PbVO₃ (space group P4mm), (110) face
functional: r2SCAN meta-GGA
remark: perhaps lowered by a distortion
surface energy: 0.95 J/m²

Rb2MgZn2Si2H10 (space group C2/m), (110) surface
functional: r2SCAN meta-GGA
remark: perhaps lowered by a distortion
surface energy: 0.36 J/m²

zinc germanium nitride (ZnGeN₂) (space group Pmc2₁), (010) face
functional: r2SCAN meta-GGA
surface energy: 1.25 J/m²

wurtzite-derived zinc antimony nitride (space group Cmc2₁), (001) face
functional: r2SCAN+rVV10
remark: may be polar
surface energy: 1.64 J/m²

Ni5Si4 (space group P21/m), (010) surface, no spin
functional: r2SCAN meta-GGA
surface energy: 1.81 J/m²

NbV₂O₆ (space group P2₁), (101) face
functional: r2SCAN meta-GGA
surface energy: 1.11 J/m²

Na3Sr2Th3F18 (space group I-43m), (110) surface
functional: r2SCAN meta-GGA
remark: may be polar
surface energy: 0.61 J/m²

Mn₅OsN₂ (space group Cmmm), (010) face
functional: r2SCAN meta-GGA
surface energy: 0.83 J/m²

Mg₆PtO₈ (space group Cmcm), (120) face
functional: r2SCAN meta-GGA
surface energy: 1.26 J/m²

copper(I) sulfate (Cu₂SO₄) (space group I4₁/a), (100) face
functional: r2SCAN+U+rVV10
remark: may be polar
surface energy: 0.81 J/m²

ZrNi₄As₂ (space group P4₂/mnm), (211) face, spin-restricted
functional: DFT-LDA
surface energy: 1.81 J/m²

HoPt (space group Cmcm), (110) face
functional: r2SCAN meta-GGA
surface energy: 1.44 J/m²

Ti4Ir2O (space group Fd-3m), (111) surface
functional: r2SCAN meta-GGA
surface energy: 2.25 J/m²

Sc₃Hf₄N₈ (space group C2/m), (201̄) face
functional: r2SCAN meta-GGA
surface energy: 1.43 J/m²

ordered Mg₀.₇₅Zn₁.₂₅PtO₄ (space group Cm), (021) face
functional: r2SCAN meta-GGA
remark: may be polar
surface energy: 1.40 J/m²

Ni6RhZn3Ga2 (space group P1), (201) surface, no spin
functional: r2SCAN meta-GGA
surface energy: 1.68 J/m²

ordered CdSn₀.₅Ge₀.₅P₂ (space group I4̄), (102) face
functional: r2SCAN meta-GGA
surface energy: 0.74 J/m²

ordered Ba₂.₅Sr₀.₅MgSi₂O₈ (space group P3m1), (112̄0) face
functional: r2SCAN meta-GGA
surface energy: 0.92 J/m²

ScTiN₂ (space group I4₁/amd), (100) face
functional: r2SCAN meta-GGA
surface energy: 1.40 J/m²

Ce2ZnZr5N10 (space group Cm), (11-1) surface
functional: r2SCAN meta-GGA
surface energy: 1.56 J/m²

La₃O₄ (space group P3̄m1), (011̄6) face
functional: r2SCAN meta-GGA
surface energy: 0.86 J/m²

CsAg7Bi8F32 (space group I4/mmm), (111) surface
functional: DFT (PBEsol)
surface energy: 0.23 J/m²

yttrium hafnate pyrochlore, (331) face, a different cut
functional: r2SCAN meta-GGA
surface energy: 1.30 J/m²

Mn₃Co₂Te (space group Cmcm), (010) face
functional: r2SCAN meta-GGA
surface energy: 0.40 J/m²

alpha-silicon nitride (space group P31c), (101̄0) face
functional: r2SCAN meta-GGA
remark: may be polar
surface energy: 2.86 J/m²
lab value: Si3N4 (phase not stated): mean surface energy 1.8 J/m² (clean powder surface)

ordered Sn₀.₇₅Ge₀.₂₅O₂ (space group C2/c), (010) face
functional: r2SCAN meta-GGA
surface energy: 1.48 J/m²

Ga5Al3SiO14 (space group R3), (21-34) surface
functional: r2SCAN meta-GGA
surface energy: 1.44 J/m²

Na₇Bi₃Nb₄O₂₁ (space group R3), (0001) face
functional: r2SCAN meta-GGA
surface energy: 0.42 J/m²

RhTc2O6 (space group P-31m), (11-20) surface
functional: r2SCAN meta-GGA
surface energy: 1.23 J/m²

CoNi₆N (space group R3̄), (022̄1) face
functional: r2SCAN meta-GGA
surface energy: 2.09 J/m²

CoNi₇Si₈ (space group P1̄), (112̄) face, spin-restricted
functional: r2SCAN meta-GGA
surface energy: 2.08 J/m²

Li2BiAsS4 (space group P21), (001) surface
functional: r2SCAN+D4
surface energy: 0.43 J/m²